Calculated properties

rev-vdW-DF2 gives BH/Ru(10-11) a net Bader charge on the adsorbate of -0.14 e, a work function change on adsorption (one adsorbate per 0.93 nm²) of 0.07 eV and a highest harmonic wavenumber of the adsorbate of 2393 cm-1.